Formula & Space group & Case & Method & Remark & Result & experiment \\
\hline
MgCu2SiSeTe3 & Cm & - & DFT-PBEsol & - & hole effective mass mh* harmonically averaged over directions 0.245 mₑ & - \\
K₂PbGeBr₆ & R3, no. 146 & - & DFT (LDA) & doubtful: it relaxed to a cell whose proportions differ from the given one's by over 8% & c13 22.29 GPa; c33 24.43 GPa; c44 9.00 GPa; VRH Poisson's ratio 0.385; longitudinal sound velocity vl (polycrystalline) 2.835 km s⁻¹; speed of sound (shear waves, polycrystal) 1.227 km s⁻¹ & - \\
K₂NaInI₄ & P2/m, no. 10 & uniaxial strain ∥ [010]: +1.5%, transverse dimensions constant & PET-OMAD-S (machine-learned potential) & - & elastic strain energy 0.645 meV atom⁻¹; longitudinal stress in uniaxial tension (+) or compression (−) 0.334 GPa & - \\
delafossite AgInO₂ & - & -0.8% (112̄0) biaxial strain & PET-OMAD-S (machine-learned potential) & - & elastic strain energy 1.479 meV atom⁻¹; average in-plane stress (tensile positive) -2.025 GPa & - \\
Y₂IrGa₃ & Cm, no. 8 & - & OFR2 & doubtful: it includes the strain energy of another functional's geometry & E_f -0.81 eV per atom & - \\
CoVO₃ & Cmcm, no. 63 & - & PBEsol+DMFT & - & calculated band gap 1.71 eV & - \\
CaMgZn & I4mm, no. 107 & - & PET-OMat-S (machine-learned potential) & - & G_VRH 20.03 GPa; E_Hill 49.45 GPa; c11 50.94 GPa; c12 17.05 GPa; c13 24.47 GPa; c33 45.44 GPa & - \\
PtAu₂Cu & Cmmm, no. 65 & - & DFT-HSE06 & - & V/N 15.7 Å³/atom & - \\
Mg₂ZnCd₃Se₃Te₃ & Cm, no. 8 & - & DFT-r2SCAN & - & lowest Γ-point phonon frequency excluding acoustic modes (imaginary reported as negative) 39.83 cm⁻¹ & - \\
NbC & P6̄m2, no. 187 & - & DFT-HSE06 & - & E_f -0.22 eV per atom & NbC (NaCl type, Fm-3m): formation enthalpy = -33.6 kcal/mol (298 K) \\
AlB2-type YSi₂ & - & +3.6% [11̄00] uniaxial strain & SCAN+rVV10 & - & D(E) averaged from about 0.2 eV below to about 0.2 eV above EF 0.459 states/eV per atom; ⟨vF⟩ 7.629 10⁵ m/s; longitudinal stress in uniaxial tension (+) or compression (−) -2.031 GPa & - \\
CsNaMg₂As₂ & P4mm, no. 99 & - & DFT-r2SCAN & without LO-TO splitting & maximum zone-center phonon frequency (no LO-TO splitting) 303 cm⁻¹ & - \\
ZrVAg & P4/nmm, no. 129 & pressurized to 2.5 GPa & HSEsol & - & D(E) averaged from about 0.2 eV below to about 0.2 eV above EF 0.611 states/eV per atom & - \\
NaHgInBr6 & P312 & - & DD-PBE0 & - & calculated minimum vertical band gap 3.969 eV & - \\
BeZnTe2 & Pmc21 & - & rev-vdW-DF2 & doubtful: it includes the strain energy of another functional's geometry & E_f -0.38 eV per atom & - \\
Ba₂SrLa₃N₃O₃ & Cm, no. 8 & - & DFT (LDA) & doubtful: it includes the strain energy of another functional's geometry & energy of mixing ΔE_mix (reference states: BaLaNO and SrLaNO, both in space group R3m) 3.504 meV atom⁻¹ & - \\